Simulation summary

[r2SCAN] Al2PdSr2 in C2/c, monoclinic: Sr 4d contribution to N(EF) in states per eV per Sr atom = 0.43, Pd 4d contribution to N(EF) in states per eV per Pd atom = 0.18, Al 3p contribution to N(EF) in states per eV per Al atom = 0.55